DFT results

With an optimally tuned hybrid (PBE-based), we obtain for RhAgP₂Se₆ [P3̄1c] a SR exact-exchange weight from optimal tuning of 28.6 % and a position variance ⟨r²⟩ − ⟨r⟩² of the tuning Wannier function of 2.59 Å².
With an optimally tuned hybrid (PBE-based), we obtain for ZnKAs [P6̄m2] a SR exact-exchange weight from optimal tuning of 28.2 % and a position variance ⟨r²⟩ − ⟨r⟩² of the tuning Wannier function of 3.67 Å².
Calculations on LaNaS₂ [R3m] with an optimally tuned hybrid (PBE-based) yield a SR exact-exchange weight from optimal tuning of 34.2 % and a position variance ⟨r²⟩ − ⟨r⟩² of the tuning Wannier function of 2.41 Å².
Calculations on AgYSe₂ [I4₁/amd] with an optimally tuned hybrid (PBE-based) yield a SR exact-exchange weight from optimal tuning of 31.7 % and a position variance ⟨r²⟩ − ⟨r⟩² of the tuning Wannier function of 2.69 Å².
Calculations on TaAlP₂N₆ [C2/c] with an optimally tuned hybrid (PBE-based) yield a SR exact-exchange weight from optimal tuning of 21.5 % and a position variance ⟨r²⟩ − ⟨r⟩² of the tuning Wannier function of 1.53 Å².
Calculations on SrHgC₂O₆ [P2₁/c] with an optimally tuned hybrid (PBE-based) yield a SR exact-exchange weight from optimal tuning of 34.2 % and a position variance ⟨r²⟩ − ⟨r⟩² of the tuning Wannier function of 1.79 Å².
Calculations on Au₃Cs₃Sb₂ [R3̄m] with an optimally tuned hybrid (PBE-based) yield a SR exact-exchange weight from optimal tuning of 25.8 % and a position variance ⟨r²⟩ − ⟨r⟩² of the tuning Wannier function of 4.94 Å².
With an optimally tuned hybrid (PBE-based), we obtain for TlNaCs₂F₆ [Fm3̄m] a SR exact-exchange weight from optimal tuning of 36.8 % and a position variance ⟨r²⟩ − ⟨r⟩² of the tuning Wannier function of 5.20 Å².
With an optimally tuned hybrid (PBE-based), we obtain for MgGa2Te4 [I-4] a SR exact-exchange weight from optimal tuning of 32.8 % and a position variance ⟨r²⟩ − ⟨r⟩² of the tuning Wannier function of 3.07 Å².
Calculations on SnPb₂F₆ [Cm] with an optimally tuned hybrid (PBE-based) yield a SR exact-exchange weight from optimal tuning of 49.3 % and a position variance ⟨r²⟩ − ⟨r⟩² of the tuning Wannier function of 1.85 Å².
With an optimally tuned hybrid (PBE-based), we obtain for defect chalcopyrite Ga₂CdS₄ a SR exact-exchange weight from optimal tuning of 29.0 % and a position variance ⟨r²⟩ − ⟨r⟩² of the tuning Wannier function of 2.47 Å².
Calculations on RbBF₄ [I4₁/amd] with an optimally tuned hybrid (PBE-based) yield a SR exact-exchange weight from optimal tuning of 49.0 % and a position variance ⟨r²⟩ − ⟨r⟩² of the tuning Wannier function of 1.27 Å².